First-principles data

Crystal	Space group	System	Theory	Remark	Cell spin magnetic moment [μ_B]	max. atomic spin moment ms [μ_B]
UFe₂P₂	P4/nmm, no. 129	Mn_Fe (4-fold site), 25% Mn substitution	HSE06	doubtful: a missing or small moment may come from starting with too little spin, or none	0.001	0.012
anatase titanium(IV) oxide	-	Bi_Ti, 1 in every 10 substituted	optB86b-vdW	-	0.976	0.157
Na₃MgHP₂O₈	P-1, no. 2	Vac_P⁰, 45-atom supercell	r²SCAN	-	1	0.841
K7TaAs4	Pmn21	neutral K vacancy (16-fold site), 24-atom cell	GGA-PBEsol	-	1	0.151